{"formula": "Ti₄C₃Ge MAX phase", "case": "Hf-for-Ti substitution (6-fold site), dopant: Hf, 12.5%", "xc": "OFR2", "density of states N(E) averaged over approximately E_F ± 0.4 eV [states/eV per atom]": 0.284}